amorphous InGaZnO4 (cooled at 270 K/ps), Ga atom (bonded to 4 O; 3.03 Å from the defect) at an O vacancy holding one H (charge -1; as H on metal; the missing O was bonded to 2 In and 2 Zn; nearest metals Zn at 1.7 Å, Zn at 1.9 Å, In at 2.7 Å, In at 2.7 Å and Ga at 3.2 Å) by r²SCAN (remark: not checked against measurements; a learned potential made the glass; metals trap two of the electrons, and in HSE06 such forms are almost never as stable as charge +1; includes a lasting rearrangement of the glass; without the cell's charged background, about 0.2 eV higher per unit of positive charge; with the core hole its sign may differ) => Ga 1s binding energy shift in the initial-state approximation, relative to the Ga mean in the pristine film 0.45 eV, Ga 1s binding energy shift without final-state effects, relative to the same atom in the absence of the defect 0.47 eV